Calculated properties

Crystal; Symmetry; System; Method; Remark; Result
amorphous multicomponent oxide with In, Ga and Zn cations in a mole ratio of 1:4:1; -; O atom (bonded to 2 In, 1 Ga and 1 Zn at 1.91 to 2.24 Å), defect-free, quenched sample 7; HSE06 on r²SCAN geometries; "such values missed their lab check; a learned potential made the glass"; quadrupole coupling C_Q of ¹⁷O -2.31 MHz
ZrN; Fm-3m, #225; freestanding (110) thin film (t = 1.78 nm), 11 atomic layers; r²SCAN; "not checked against measurements; magnetic here, unlike the bulk, perhaps spuriously"; "excess energy over the bulk crystal (0 K) 0.231 eV/atom; excess energy per nominal surface area (0 K) 2.74 J/m²"